DFT results

Within r2SCAN meta-GGA, SrLa3Ge8 (P-4m2) is found to have an unscreened intraband plasma energy of 3.40 eV, an unscreened plasma energy (minimum over polarisation directions) of 3.22 eV, an energy of the lowest plasmon mode of 13.68 eV, a plasmonic figure of merit −ε′/ε″ at 633 nm of 0.34, an absorptance averaged over the solar spectrum in the opaque limit of 41 % and a luminous transmittance of a 10 nm thick film of 29 %.